Simulation summary

compound & space group & system & method & result \\
\hline
As₄SeO & Pc, monoclinic & at a pressure of 4 GPa & rev-vdW-DF2 & atomic volume 18.7 A^3/atom \\
TaVP₂ & C2, monoclinic & ε_biax = +1% in the (001) plane & PET-OMAD-S (machine-learned potential) & elastic strain energy 3.787 meV atom⁻¹; average in-plane stress (tensile positive) 4.152 GPa \\